Simulation summary

Calculations on a surface Zr atom (bonded to 6 O, and to S of the adsorbate; 1.2 Å below the adsorbate-free surface's top heavy atom) beside reacted MeSH (split into CH3S (on Zr) and H (on O)) on surface-hydroxylated m-ZrO2(-111) (4.5 OH_br/nm²) (adsorbed at a surface density of 0.75 × 10¹⁴ per cm²) with r2SCAN ΔSCF on r2SCAN+rVV10 geometries (remark: its lab check passed, but had no case like this; other products may be lower; less sure for a transition metal in a compound) yield a Zr 3d5/2 BE shift from the substrate signal of -0.07 eV, an initial-state term of ΔE_B(Zr 3d5/2) relative to the substrate line of 0.01 eV and a ΔBE_final(Zr 3d5/2) vs. substrate peak of -0.08 eV. With PBEsol ΔSCF on r2SCAN+rVV10 geometries, we obtain for a Zr atom (bonded to 4 Br, and to 3 O of the surface) of intact adsorbed ZrBr4 on hydroxylated α-Al2O3(0001), with 15.3 bridging OH per nm² (coverage 0.73 per nm²) (remark: not checked against measurements; less sure for a transition metal in a compound) a Zr 3d5/2 core-level shift with respect to Zr bound to 4 Br atoms in gaseous ZrBr4 of -2.48 eV. Calculations on a Zr atom (bonded to 4 I, and to O of the surface) of intact adsorbed ZrI4 on α-cristobalite SiO2(101) with 4.9 single silanols per nm² (coverage 0.61 per nm²) with r2SCAN ΔSCF on r2SCAN+rVV10 geometries (remark: not checked against measurements; less sure for a transition metal in a compound) yield a Zr 3d5/2 core-level shift with respect to Zr bound to 4 I atoms in gaseous ZrI4 of -0.64 eV, a Zr 3d5/2 binding-energy shift excluding final-state relaxation, relative to Zr coordinated to 4 I in gaseous ZrI4 of -0.07 eV and a Zr 3d5/2 final-state shift (screening part only) vs. Zr bonded to 4 I in ZrI4(g) of -0.57 eV.